DFT results

crystal	symmetry	case	experimental value	theory	result
indium aluminum antimonide (In2AlSb3)	P3m1	under uniaxial strain of -1% in the [11-20] direction	-	DFT (LDA)	a 4.470 Å; unit cell dimension c 10.93 Å; mass density 5.497 g/cm³; average nearest-neighbor distance 2.701 Å; minimum distance from In to its nearest neighbors 2.751 Å; first-shell In bond distance (max.) 2.784 Å
cubic perovskite magnesium titanate	-	pressurized to 8 GPa	MgTiO3 (hexagonal, R-3) at ambient pressure: density 3.85 g/cm³ (298 K)	DFT-PBEsol	a 3.754 Å; mass density 3.771 g/cm³; average nearest-neighbor distance 2.033 Å; mean distance between the magnesium site and the 12 closest atoms 2.655 Å
cesium silver antimony bromide	I4/mmm	-	-	DFT-PBEsol	a 7.836 Å; unit cell dimension c 11.08 Å; mass density 4.761 g/cm³; average nearest-neighbor distance 2.989 Å
InGaSe2	R3m	+3% uniaxial strain along [1-100]	-	r2SCAN+D3(BJ)	a 3.961 Å; unit cell dimension c 24.52 Å; mass density 5.219 g/cm³; average nearest-neighbor distance 2.558 Å; minimum distance from In to its nearest neighbors 2.614 Å; first-shell In bond distance (max.) 2.628 Å
ferric chloride	Pm-3m	pressurized to 4 GPa	FeCl3 (R-3) at ambient pressure: density 2.898 g/cm³ (298 K)	DFT-PBEsol	a 4.581 Å; mass density 2.802 g/cm³; average nearest-neighbor distance 2.290 Å; minimum distance from Cl to its nearest neighbors 2.290 Å; first-shell Cl bond distance (max.) 2.290 Å; relative volume variation -6.498 %
AlB2-type tantalum diboride	-	-	a = 3.08, c = 3.27 Å (AlB2 type), density 12.38 g/cm³	DFT-PBEsol	a 3.087 Å; unit cell dimension c 3.289 Å; mass density 12.39 g/cm³; average nearest-neighbor distance 1.997 Å
lithium silver antimonide (Li2AgSb)	Cmcm	-	-	DFT-PBE	a 8.091 Å; lattice constant b 7.387 Å; unit cell dimension c 5.544 Å; mass density 4.881 g/cm³; average nearest-neighbor distance 2.786 Å; minimum distance from Sb to its nearest neighbors 2.736 Å
CdAl2Bi2	Cmmm	-	-	DFT (r2SCAN)	a 3.333 Å; lattice constant b 25.76 Å; unit cell dimension c 3.131 Å; mass density 7.221 g/cm³; average nearest-neighbor distance 2.859 Å
hafnium molybdenum manganese phosphide (Hf9MoMn3P)	P63/mmc	-	-	DFT-PBE	a 8.503 Å; unit cell dimension c 8.307 Å
La2LuAl3S9	Cmmm	at 6 GPa	-	DFT-PBE	a 6.442 Å; lattice constant b 19.64 Å; unit cell dimension c 4.526 Å; mass density 4.768 g/cm³; average nearest-neighbor distance 2.408 Å
TaMo3S5Se3	P3m1	-	-	r2SCAN+D3(BJ)	a 3.258 Å; unit cell dimension c 25.08 Å; mass density 6.237 g/cm³; average nearest-neighbor distance 2.461 Å; minimum distance from S to its nearest neighbors 2.412 Å; first-shell S bond distance (max.) 2.456 Å
PdPt5Ge3	Amm2	at 8 GPa	-	DFT-PBEsol	a 3.461 Å; lattice constant b 11.48 Å; unit cell dimension c 6.629 Å; mass density 16.39 g/cm³; average nearest-neighbor distance 2.480 Å; minimum distance from Ge to its nearest neighbors 2.423 Å
HfZr2TiO8	Cm	+1.5% biaxial strain in the (010) plane	-	DFT (r2SCAN)	a 11.28 Å; lattice constant b 3.911 Å; unit cell dimension c 8.005 Å; mass density 5.397 g/cm³; average nearest-neighbor distance 2.017 Å; minimum distance from Ti to its nearest neighbors 1.950 Å
Sb4SSe2Te3	-	sheet	-	DFT-PBE	a 4.167 Å; lattice constant b 7.227 Å; average nearest-neighbor distance 2.902 Å; vertical height h between the lowest and highest atoms 7.084 Å
indium gallium aluminum arsenide (InGa2Al2As5)	Cm	under uniaxial strain of +2% in the [010] direction	-	DFT-PBE	a 13.63 Å; lattice constant b 4.206 Å; unit cell dimension c 10.07 Å; mass density 4.528 g/cm³; average nearest-neighbor distance 2.503 Å; minimum distance from As to its nearest neighbors 2.473 Å
Ga5PSb4	P4/mmm	-	-	DFT (r2SCAN)	a 3.627 Å; unit cell dimension c 16.51 Å; mass density 6.627 g/cm³; average nearest-neighbor distance 2.941 Å; minimum distance from Sb to its nearest neighbors 2.982 Å; first-shell Sb bond distance (max.) 3.627 Å
EuHfSSe2	Pnma	-	-	PBE+U	a 7.471 Å; lattice constant b 9.731 Å; unit cell dimension c 6.949 Å
SnSi3C2Ge2	Pmm2	+0.75% uniaxial strain along [010]	-	DFT-PBEsol	a 3.187 Å; lattice constant b 3.810 Å; unit cell dimension c 10.75 Å; mass density 4.736 g/cm³; average nearest-neighbor distance 2.073 Å; minimum distance from Ge to its nearest neighbors 2.360 Å
Na2AgBi3S6	C2/m	-1% biaxial strain in the (001) plane	-	DFT-PBE	a 20.76 Å; lattice constant b 4.013 Å; unit cell dimension c 7.194 Å; mass density 5.698 g/cm³; average nearest-neighbor distance 2.801 Å; minimum distance from Na to its nearest neighbors 2.860 Å
lithium tantalum niobium oxide (Li2TaNbO6)	C2	+1% equibiaxial strain in (100)	-	DFT-PBEsol	a 5.024 Å; lattice constant b 9.691 Å; unit cell dimension c 5.095 Å; mass density 5.247 g/cm³; average nearest-neighbor distance 1.975 Å; minimum distance from Ta to its nearest neighbors 1.956 Å
CoPtNi4Cu2 intermetallic	P3m1	pressurized to 7.5 GPa	-	DFT-PBEsol	a 2.523 Å; unit cell dimension c 32.24 Å; mass density 11.51 g/cm³; average nearest-neighbor distance 2.430 Å; minimum distance from Ni to its nearest neighbors 2.382 Å; first-shell Ni bond distance (max.) 2.627 Å
HgCd2S2Se	P3m1	-2.4% biaxial strain in the (0001) plane	-	DFT-PBEsol	a 4.091 Å; unit cell dimension c 10.50 Å; mass density 6.204 g/cm³; average nearest-neighbor distance 2.524 Å; minimum distance from S to its nearest neighbors 2.498 Å; first-shell S bond distance (max.) 2.540 Å
FeCo2Ni intermetallic	P4/mmm	+1.2% equibiaxial strain in (001)	-	DFT-PBEsol	a 2.474 Å; unit cell dimension c 6.978 Å; mass density 9.037 g/cm³; average nearest-neighbor distance 2.458 Å; minimum distance from Fe to its nearest neighbors 2.474 Å; first-shell Fe bond distance (max.) 2.489 Å
InGaAlAs3	P3m1	-3% biaxial strain in the (0001) plane	-	DFT-PBE	a 4.029 Å; unit cell dimension c 20.85 Å; mass density 4.942 g/cm³; average nearest-neighbor distance 2.494 Å; minimum distance from As to its nearest neighbors 2.471 Å; first-shell As bond distance (max.) 2.660 Å